DFT (PBEsol) gives Hf2Zr2C in P4/mmm an E_f of -0.28 eV per atom.
DFT (PBEsol) gives ZrZnCu4 in F-43m, cubic a compression modulus of 152 GPa.